With PBE0-D4//rev-vdW-DF2, we obtain for solid Al(C14H26N3)(Me)2 (C14H26N3 has SMILES CC(C)(C)NCc1ccc(CNC(C)(C)C)[n-]1) (molecular crystal in the P1̄ structure, primitive cell of 2 formula units) (remark: the same calculation in rev-vdW-DF2 missed its lab check on differences between like compounds) an E_sub (no ZPE or thermal corrections) of 123.3 kJ/mol, a Δ_subH at 298 K (approximated by static Δ_subE − 2RT) of 118.3 kJ/mol and a D4 dispersion correction to the static sublimation energy of 118.0 kJ/mol.

Calculations on solid Zn(tmeda)ICl (molecular crystal in the C2/c structure, primitive cell of 4 formula units) with r²SCAN-D4//rev-vdW-DF2 (remark: the same calculation in rev-vdW-DF2 missed its lab check on differences between like compounds) yield an E_sub (no ZPE or thermal corrections) of 122.8 kJ/mol, a Δ_subH at 298 K (approximated by static Δ_subE − 2RT) of 117.8 kJ/mol and a D4 dispersion correction to the static sublimation energy of 49.2 kJ/mol.

Calculations on solid Ag(C8H23Si3)(C11H20N2) (C8H23Si3 has SMILES CC[Si-]([Si](C)(C)C)[Si](C)(C)C, C11H20N2 has SMILES CC(C)(C)n1[c-][n+](C(C)(C)C)cc1) (molecular crystal, space group P-1, 2 formula units per primitive cell) with r²SCAN-D4//rev-vdW-DF2 (remark: the same calculation in rev-vdW-DF2 missed its lab check on differences between like compounds) yield an E_sub (no ZPE or thermal corrections) of 139.4 kJ/mol, an enthalpy of sublimation at 298 K of 135.5 kJ/mol and a D4 dispersion correction to the static sublimation energy of 93.4 kJ/mol.

With PBE0-D4//rev-vdW-DF2, we obtain for solid Zr(C13H19)(C7H7) (C13H19 has SMILES C=C(C)[CH-]C1=CCC2CC1C2(C)C, C7H7 has SMILES C1=CC=C[CH-]C=C1) (crystal of discrete molecules, P212121, 4 f.u. per primitive cell) (remark: the same calculation in rev-vdW-DF2 missed its lab check on differences between like compounds) an E_sub (no ZPE or thermal corrections) of 105.9 kJ/mol, a Δ_subH at 298 K (approximated by static Δ_subE − 2RT) of 100.9 kJ/mol and a D4 dispersion correction to the static sublimation energy of 119.2 kJ/mol.

With r²SCAN-D4//rev-vdW-DF2, we obtain for solid Zr(C8H9)(C7H7) (C8H9 has SMILES C=CCc1ccc[cH-]1, C7H7 has SMILES C1=CC=C[CH-]C=C1) (ordered representation of a disordered molecular crystal, in space group P21/c, primitive cell containing 4 formula units) (remark: the same calculation in rev-vdW-DF2 missed its lab check on differences between like compounds) an E_sub (no ZPE or thermal corrections) of 99.6 kJ/mol, a Δ_subH at 298 K (approximated by static Δ_subE − 2RT) of 94.6 kJ/mol and a D4 dispersion correction to the static sublimation energy of 60.7 kJ/mol.

Calculations on the sublimation 1/2 Ga2(C8H14BO)2(tBu)4(s) → GaBC16H32O(g) (C8H14BO has SMILES [O-]B1C2CCCC1CCC2) (molecular crystal, space group P1, 1 formula unit per primitive cell) with rev-vdW-DF2 (remark: this method missed its lab check on differences between like compounds; this functional's sublimation energies depend on the pseudopotentials) yield an E_sub (no ZPE or thermal corrections) of 170.7 kJ/mol and a Δ_subH at 298 K (approximated by static Δ_subE − 2RT) of 165.7 kJ/mol.

With PBE0-D4//rev-vdW-DF2, we obtain for solid Ga(C11H22N3Si2)(Me)2 (C11H22N3Si2 has SMILES C[Si](C)(C)[N-]c1cccc(N[Si](C)(C)C)n1) (molecular crystal, SG P21/c, 4 f.u./primitive cell, hypothetical packing modeled on the Al analog) (remark: the same calculation in rev-vdW-DF2 missed its lab check on differences between like compounds) an E_sub (no ZPE or thermal corrections) of 112.7 kJ/mol, a Δ_subH at 298 K (approximated by static Δ_subE − 2RT) of 107.8 kJ/mol and a D4 dispersion correction to the static sublimation energy of 124.8 kJ/mol.

With r²SCAN+rVV10//rev-vdW-DF2, we obtain for solid ZrBr4 (molecular crystal, space group Pa-3, 8 formula units per primitive cell, hypothetical packing copied from the Ti analogue) (remark: the same calculation in rev-vdW-DF2 missed its lab check on differences between like compounds; the real compound may be bridged, and far less volatile) an E_sub (no ZPE or thermal corrections) of 62.5 kJ/mol and an enthalpy of sublimation at 298 K of 57.5 kJ/mol.

Calculations on solid W(C3H5N)(MeCN)Cl4 (C3H5N has SMILES C=CC[N-2]) (molecular crystal, space group P21, 2 formula units per primitive cell, an ordered model of a disordered crystal) with r²SCAN+rVV10//rev-vdW-DF2 (remark: the same calculation in rev-vdW-DF2 missed its lab check on differences between like compounds; a free molecule has an imaginary mode) yield an E_sub (no ZPE or thermal corrections) of 144.1 kJ/mol and an enthalpy of sublimation at 298 K of 139.9 kJ/mol.

With PBE0-D4//rev-vdW-DF2, we obtain for solid Ga(iPr-amd)2Cl (molecular crystal in the C2/c structure, primitive cell of 2 formula units) (remark: the same calculation in rev-vdW-DF2 missed its lab check on differences between like compounds) an E_sub (no ZPE or thermal corrections) of 123.8 kJ/mol, a Δ_subH at 298 K (approximated by static Δ_subE − 2RT) of 118.9 kJ/mol and a D4 dispersion correction to the static sublimation energy of 136.2 kJ/mol.

With r²SCAN-D4//rev-vdW-DF2, we obtain for solid In(C5H15N2Si)3 (C5H15N2Si has SMILES CN(C)[N-][Si](C)(C)C) (molecular crystal in the P1̄ structure, primitive cell of 4 formula units) (remark: the same calculation in rev-vdW-DF2 missed its lab check on differences between like compounds) an E_sub (no ZPE or thermal corrections) of 113.4 kJ/mol, a Δ_subH at 298 K (approximated by static Δ_subE − 2RT) of 108.5 kJ/mol and a D4 dispersion correction to the static sublimation energy of 84.0 kJ/mol.

Calculations on solid C8H24O12Si8 (SMILES C[Si]12O[Si]3(C)O[Si]4(C)O[Si](C)(O1)O[Si]1(C)O[Si](C)(O2)O[Si](C)(O3)O[Si](C)(O4)O1) (crystalline molecular solid, R3̄ symmetry, primitive-cell Z = 1) with rev-vdW-DF2 (remark: this method missed its lab check on differences between like compounds; this functional's sublimation energies depend on the pseudopotentials) yield an E_sub (no ZPE or thermal corrections) of 150.7 kJ/mol, an enthalpy of sublimation at 298 K of 148.0 kJ/mol, a ΔE (crystal → unrelaxed gas-phase molecules) of 152.4 kJ/mol and a single-molecule energy change on optimisation in vacuo from the solid-state geometry of -1.7 kJ/mol.

With r²SCAN+rVV10//rev-vdW-DF2, we obtain for crystalline Ga(C₆H₁₅N)Cl₃ (C₆H₁₅N SMILES: CCN(CC)CC) (molecular crystal, space group Pna21, 4 formula units per primitive cell, hypothetical packing copied from the Al analogue, an ordered model of a disordered crystal) (remark: the same calculation in rev-vdW-DF2 missed its lab check on differences between like compounds) an E_sub (no ZPE or thermal corrections) of 114.4 kJ/mol and a Δ_subH at 298 K (approximated by static Δ_subE − 2RT) of 109.4 kJ/mol.

With PBE0-D4//rev-vdW-DF2, we obtain for solid Sn(PMe3)2Cl4 (molecular crystal, space group P21/c, 2 formula units per primitive cell) (remark: the same calculation in rev-vdW-DF2 missed its lab check on differences between like compounds) an E_sub (no ZPE or thermal corrections) of 145.6 kJ/mol, an enthalpy of sublimation at 298 K of 140.3 kJ/mol and a D4 dispersion correction to the static sublimation energy of 117.4 kJ/mol.

With r²SCAN+rVV10//rev-vdW-DF2, we obtain for solid Co(C15H26P)(CO) (C15H26P has SMILES CCP(CC)CC[c-]1c(C)c(C)c(C)c1C) (molecular crystal, space group P212121, 4 formula units per primitive cell) (remark: the same calculation in rev-vdW-DF2 missed its lab check on differences between like compounds) an E_sub (no ZPE or thermal corrections) of 122.8 kJ/mol and a Δ_subH at 298 K (approximated by static Δ_subE − 2RT) of 117.9 kJ/mol.

Calculations on the sublimation 1/2 Ti2(OiPr)6Cl2(s) → TiC9ClH21O3(g) (crystal of discrete molecules, P43212, 4 f.u. per primitive cell) with r²SCAN-D4//rev-vdW-DF2 (remark: the same calculation in rev-vdW-DF2 missed its lab check on differences between like compounds) yield an E_sub (no ZPE or thermal corrections) of 107.8 kJ/mol and an enthalpy of sublimation at 298 K of 103.3 kJ/mol.

With PBE0-D4//rev-vdW-DF2, we obtain for solid Ga2(C11H24Te2)Cl6 (C11H24Te2 has SMILES CC(C)(C)[Te]CCC[Te]C(C)(C)C) (molecular crystal in the P1̄ structure, primitive cell of 2 formula units) (remark: the same calculation in rev-vdW-DF2 missed its lab check on differences between like compounds) an E_sub (no ZPE or thermal corrections) of 190.5 kJ/mol, an enthalpy of sublimation at 298 K of 185.0 kJ/mol and a D4 dispersion correction to the static sublimation energy of 157.7 kJ/mol.

Calculations on the sublimation Sn3(Me)6S3(s) → Sn3(Me)6S3(g) (crystal of discrete molecules, P43212, 4 f.u. per primitive cell) with PBE0-D4//rev-vdW-DF2 (remark: the same calculation in rev-vdW-DF2 missed its lab check on differences between like compounds) yield an E_sub (no ZPE or thermal corrections) of 120.9 kJ/mol, a Δ_subH at 298 K (approximated by static Δ_subE − 2RT) of 116.0 kJ/mol and a D4 dispersion correction to the static sublimation energy of 134.7 kJ/mol.

With rev-vdW-DF2, we obtain for solid W(C2HF2N)(CO)5 (C2HF2N has SMILES [C-]#[N+]C(F)F) (molecular crystal, space group P-1, 2 formula units per primitive cell, hypothetical packing copied from the Cr analogue) (remark: this method missed its lab check on differences between like compounds; this functional's sublimation energies depend on the pseudopotentials) an E_sub (no ZPE or thermal corrections) of 92.3 kJ/mol, an enthalpy of sublimation at 298 K of 86.6 kJ/mol, a ΔE (crystal → unrelaxed gas-phase molecules) of 93.6 kJ/mol and a single-molecule energy change on optimisation in vacuo from the solid-state geometry of -1.3 kJ/mol.

With rev-vdW-DF2, we obtain for the sublimation 1/2 Ga2(C4H7O3)2(Me)4(s) → GaC6H13O3(g) (C4H7O3 has SMILES COC(=O)C(C)[O-]) (molecular crystal in the P21/c structure, primitive cell of 2 formula units) (remark: this method missed its lab check on differences between like compounds; this functional's sublimation energies depend on the pseudopotentials) an E_sub (no ZPE or thermal corrections) of 126.9 kJ/mol and an enthalpy of sublimation at 298 K of 119.6 kJ/mol.

Calculations on the sublimation Zn2(C6H10NS2)4(s) → Zn2(C6H10NS2)4(g) (C6H10NS2 has SMILES S=C([S-])N1CCCCC1) (crystalline molecular solid, P1̄ symmetry, primitive-cell Z = 1) with PBE0-D4//rev-vdW-DF2 (remark: the same calculation in rev-vdW-DF2 missed its lab check on differences between like compounds) yield an E_sub (no ZPE or thermal corrections) of 243.1 kJ/mol, a Δ_subH at 298 K (approximated by static Δ_subE − 2RT) of 238.1 kJ/mol and a D4 dispersion correction to the static sublimation energy of 248.3 kJ/mol.

With r²SCAN-D4//rev-vdW-DF2, we obtain for the sublimation 1/2 Cu2(C15H28N3)2(s) → CuC15H28N3(g) (C15H28N3 has SMILES CN(C)C(=NC1CCCCC1)[N-]C1CCCCC1) (molecular crystal in the P1̄ structure, primitive cell of 2 formula units) (remark: the same calculation in rev-vdW-DF2 missed its lab check on differences between like compounds) an E_sub (no ZPE or thermal corrections) of 328.8 kJ/mol and a Δ_subH at 298 K (approximated by static Δ_subE − 2RT) of 323.8 kJ/mol.

With PBE0-D4//rev-vdW-DF2, we obtain for solid Hf(C5H4SiMe3)(C7H7) (C5H4SiMe3 has SMILES C[Si](C)(C)c1cc[cH-]c1, C7H7 has SMILES C1=CC=C[CH-]C=C1) (molecular crystal, SG P21/c, 4 f.u./primitive cell, hypothetical packing modeled on the Zr analog) (remark: the same calculation in rev-vdW-DF2 missed its lab check on differences between like compounds) an E_sub (no ZPE or thermal corrections) of 101.8 kJ/mol, an enthalpy of sublimation at 298 K of 96.2 kJ/mol and a D4 dispersion correction to the static sublimation energy of 109.6 kJ/mol.

With rev-vdW-DF2, we obtain for the sublimation 1/2 Zn2(C8H18NO)2(Et)2(s) → ZnC10H23NO(g) (C8H18NO has SMILES CC(CC(C)(C)[O-])N(C)C) (molecular crystal, space group P-1, 1 formula unit per primitive cell) (remark: this method missed its lab check on differences between like compounds; this functional's sublimation energies depend on the pseudopotentials) an E_sub (no ZPE or thermal corrections) of 149.0 kJ/mol and an enthalpy of sublimation at 298 K of 145.3 kJ/mol.

With rev-vdW-DF2, we obtain for solid W(C11H19N2)2(NtBu)2 (C11H19N2 has SMILES CC(C)(C)c1cc(C(C)(C)C)[n-]n1) (molecular crystal in the P21/c structure, primitive cell of 4 formula units) (remark: this method missed its lab check on differences between like compounds; this functional's sublimation energies depend on the pseudopotentials) an E_sub (no ZPE or thermal corrections) of 152.1 kJ/mol, a Δ_subH at 298 K (approximated by static Δ_subE − 2RT) of 147.2 kJ/mol, a ΔE (crystal → unrelaxed gas-phase molecules) of 157.7 kJ/mol and a single-molecule energy change on optimisation in vacuo from the solid-state geometry of -5.6 kJ/mol.

Calculations on solid C12H28O4Si (SMILES CC(C)O[Si](OC(C)C)(OC(C)C)OC(C)C) (molecular crystal in the I41/a structure, primitive cell of 2 formula units) with rev-vdW-DF2 (remark: this method missed its lab check on differences between like compounds; this functional's sublimation energies depend on the pseudopotentials) yield an E_sub (no ZPE or thermal corrections) of 107.9 kJ/mol, an enthalpy of sublimation at 298 K of 103.3 kJ/mol, a ΔE (crystal → unrelaxed gas-phase molecules) of 113.4 kJ/mol and a single-molecule energy change on optimisation in vacuo from the solid-state geometry of -5.5 kJ/mol.

With rev-vdW-DF2, we obtain for solid Cu(hfac)2 (crystalline molecular solid, P1̄ symmetry, primitive-cell Z = 1) (remark: this method missed its lab check on differences between like compounds; this functional's sublimation energies depend on the pseudopotentials) an E_sub (no ZPE or thermal corrections) of 112.7 kJ/mol, an enthalpy of sublimation at 298 K of 107.0 kJ/mol, a ΔE (crystal → unrelaxed gas-phase molecules) of 116.8 kJ/mol and a single-molecule energy change on optimisation in vacuo from the solid-state geometry of -4.1 kJ/mol.

Calculations on solid C8H12Si (SMILES C=C[Si](C=C)(C=C)C=C) (molecular crystal of Pbca symmetry, primitive cell containing 8 formula units) with r²SCAN-D4//rev-vdW-DF2 (remark: the same calculation in rev-vdW-DF2 missed its lab check on differences between like compounds) yield an E_sub (no ZPE or thermal corrections) of 65.5 kJ/mol, an enthalpy of sublimation at 298 K of 60.9 kJ/mol and a D4 dispersion correction to the static sublimation energy of 42.0 kJ/mol.

Calculations on solid Ti(C5H5)(NMe2)2Cl (molecular crystal in the P21/c structure, primitive cell of 4 formula units) with PBE0-D4//rev-vdW-DF2 (remark: the same calculation in rev-vdW-DF2 missed its lab check on differences between like compounds) yield an E_sub (no ZPE or thermal corrections) of 86.5 kJ/mol, an enthalpy of sublimation at 298 K of 81.6 kJ/mol and a D4 dispersion correction to the static sublimation energy of 83.7 kJ/mol.

With PBE0-D4//rev-vdW-DF2, we obtain for Co₃(CO)₉Se (solid) (molecular crystal in the P1̄ structure, primitive cell of 2 formula units) (remark: the same calculation in rev-vdW-DF2 missed its lab check on differences between like compounds) an E_sub (no ZPE or thermal corrections) of 102.6 kJ/mol, a Δ_subH at 298 K (approximated by static Δ_subE − 2RT) of 97.7 kJ/mol and a D4 dispersion correction to the static sublimation energy of 117.9 kJ/mol.

Calculations on the sublimation Ga2(C7H13N2)2(Me)4(s) → Ga2(C7H13N2)2(Me)4(g) (C7H13N2 has SMILES CC(C)[N-]C1=NCCC1) (molecular crystal, SG P21/c, 2 f.u./primitive cell, hypothetical packing modeled on the Al analog) with r²SCAN+rVV10//rev-vdW-DF2 (remark: the same calculation in rev-vdW-DF2 missed its lab check on differences between like compounds) yield an E_sub (no ZPE or thermal corrections) of 147.0 kJ/mol and an enthalpy of sublimation at 298 K of 141.3 kJ/mol.

Calculations on solid Ni(C4H11NO)(acac)2 (C4H11NO has SMILES CN(C)CCO) (molecular crystal, space group P-1, 2 formula units per primitive cell) with PBE0-D4//rev-vdW-DF2 (remark: the same calculation in rev-vdW-DF2 missed its lab check on differences between like compounds) yield an E_sub (no ZPE or thermal corrections) of 141.0 kJ/mol, an enthalpy of sublimation at 298 K of 136.0 kJ/mol and a D4 dispersion correction to the static sublimation energy of 120.9 kJ/mol.